First-principles data

Task: estimate the DFT-HSE06 result for hexagonal Gd5Si3 (No. 193).
Answer: cell length a 8.619 Å and cell parameter along the c axis 6.378 Å
Experiment gives it a = 8.507 Å (Mn5Si3 type).